r2SCAN+rVV10 run on Ag2Br6Cs3 (space group I4/mmm, No. 139) finished: silver electric field gradient (V_zz) = -6.08 ×10²¹ V/m², EFG asymmetry parameter η at the Ag site = 0.00
r2SCAN meta-GGA run on FeNiScZr (space group F-43m, No. 216) finished: Sc 3d PDOS per atom integrated over occupied states = 1.9, occupied Sc 3d band center relative to the Fermi level = -1.98 eV, Zr 4d PDOS per atom integrated over occupied states = 3.2, occupied Zr 4d band center relative to the Fermi level = -2.20 eV, Fe 3d PDOS per atom integrated over occupied states = 7.0, occupied Fe 3d band center relative to the Fermi level = -1.46 eV